Calculated properties

InPtLi2 in F-43m was studied in DFT (r2SCAN), where its plasma frequency anisotropy ωp,mid/ωp,max along the principal axes equals 1, its flat-surface solar absorptance equals 22 %, its visible light transmittance of a film 10 nm thick equals 50 %, its localized surface plasmon resonance quality factor −ε1/ε2 at 532 nm equals 1.85, its R at 532 nm equals 75 % and its difference in %R between polarizations (λ = 532 nm) equals 0 points.
Within DFT (r2SCAN), Ti4CO5 in C2/m is found to have a plasma frequency anisotropy ωp,mid/ωp,max along the principal axes of 0.78, a flat-surface solar absorptance of 66 %, a visible light transmittance of a film 10 nm thick of 72 %, a localized surface plasmon resonance quality factor −ε1/ε2 at 633 nm of 0.00, a R at 633 nm of 20 % and a difference in %R between polarizations (λ = 633 nm) of 14 points.
Ni2SrSi in Pmmn was studied in r²SCAN+rVV10, where its plasma frequency anisotropy ωp,mid/ωp,max along the principal axes equals 0.99, its flat-surface solar absorptance equals 44 % and its visible light transmittance of a film 10 nm thick equals 32.2 %.
Within DFT (r2SCAN), DyNi6Si4 in P-6m2 is found to have a plasma frequency anisotropy ωp,mid/ωp,max along the principal axes of 0.75, a flat-surface solar absorptance of 46 %, a visible light transmittance of a film 10 nm thick of 28 %, a localized surface plasmon resonance quality factor −ε1/ε2 at 633 nm of 0.00, a R at 633 nm of 50 % and a difference in %R between polarizations (λ = 633 nm) of 1 points.